Calculated properties

Task: estimate the DFT (PBEsol) result for a (100)-oriented YCuSb2 surface (space group P4/nmm, No. 129) (6.4 Å thick film).
Answer: surface energy σ 1.02 J m⁻²

Task: estimate the HSE06 hybrid DFT result for a (100)-oriented YbRu2Ge2 surface (space group I4/mmm, No. 139) (6.3 Å thick film) (remark: doubtful).
Answer: electronic DOS in a window of about ±0.2 eV centered on the Fermi energy 0.433 states/eV per atom

Task: estimate the OFR2 result for Cu on the Zn site (Cu_Zn) in ZrAgZn2 (space group P4/mmm, No. 123) (1 in every 16 substituted).
Answer: electronic DOS in a window of about ±0.4 eV centered on the Fermi energy 0.574 states/eV per atom

Task: estimate the r2SCAN meta-GGA result for LaBi3In4O12 (space group Pm, No. 6).
Answer: V/N 13.9 Å^3/atom

Task: estimate the r2SCAN meta-GGA result for the (001) surface of LiTiSi2O6 (space group C2/c) (9.9 Å film).
Answer: electron affinity (EA) 4.81 eV

Q: What does PET-OMat-S (machine-learned potential) give for the (110) surface of Zn2SeTe (space group I-42d) (18.6 Å film)?
A: The surface energy σ is 0.25 J m⁻².

Q: What does DFT (PBEsol) give for Hf3Co (space group Pm-3n, No. 223)?
A: The V/N is 18.0 Å^3/atom.

Q: What does GAM give for a (110)-oriented AgCu5Zn4 surface (space group P4/mmm, No. 123) (6.2 Å thick film) (remark: doubtful: the cells may differ in a second way, such as a distortion that only some of them made, so their differences needn't come from the stated change)?
A: The electronic DOS in a window of about ±0.2 eV centered on the Fermi energy is 0.326 states/eV per atom.

Q: What does DFT (PBEsol) give for CrNbCN (space group R3m, No. 160)?
A: The electronic DOS in a window of about ±0.4 eV centered on the Fermi energy is 0.506 states/eV per atom, the spin polarization near EF is 26.76 % and the largest atomic spin magnetic moment is 1.738 μB.

Q: What does PET-OMat-S (machine-learned potential) give for a (111)-oriented Mn3Rh surface (space group Pm-3m, No. 221) (10.3 Å thick film)?
A: The surface energy σ is 2.15 J m⁻².

Q: What does HSE06 hybrid DFT give for the (010) surface of Sc6As2S (space group C2/m) (7.4 Å film)?
A: The work function is 3.17 eV.

Q: What does WC give for Pd2Ge (space group P31m, No. 157)?
A: The electronic DOS in a window of about ±0.4 eV centered on the Fermi energy is 0.253 states/eV per atom.